[HSE06+SOC] NbTe₄ (niobium tetratelluride) [P4/mcc, No. 124], electrons: Seebeck coefficient α for a doping density of 1e+18/cm³ at 300 K = -7 uV/K, Seebeck coefficient α for a doping density of 1e+19/cm³ at 300 K = -7 uV/K, Seebeck coefficient α for a doping density of 1e+20/cm³ at 300 K = -6 uV/K, Seebeck coefficient α for a doping density of 1e+21/cm³ at 300 K = -5 uV/K